crystal	space group	functional	result
Sc3IrC4	Immm	r²SCAN	density of states at the Fermi level with spin-orbit coupling 0.29 per eV per atom; cohesive energy with SOC 6.73 eV/atom
La4SbTe2Se	P2/m	r2SCAN+rVV10	density of states at the Fermi level with spin-orbit coupling 0.50 per eV per atom